ZnHfMg (P4/nmm, no. 129) by DFT (r2SCAN) → formation enthalpy -0.12 eV atom⁻¹